Computed values

When a single Rh adatom at an A step (with a square microfacet), with Ge in every second site of its edge, of Rh(111) is calculated with DFT (PBEsol) (remark: the adatom is metastable, as it's lower once it enters or rearranges the surface; the added element's arrangement is assumed), the first-neighbor distance to Ge at the foot of the step is 2.47 Å, the QTAIM charge at the foot of the step is -0.08 e and the absolute Hirshfeld spin moment at the foot of the step is 0.00 Bohr magnetons. When an isolated Cu adatom on Cu(100) with in-surface Ge at a concentration of 1/4 ML is calculated with r2SCAN+rVV10 (remark: the added element's arrangement is assumed), the shortest adatom–Ge bond length at the global-minimum site is 2.35 Å, the Δz from the clean surface's topmost atom, at the most stable binding site is 1.41 Å, the q_Bader at the most stable adsorption site is 0.00 e and the absolute Hirshfeld spin moment of the adatom at its most stable site is 0.00 Bohr magnetons.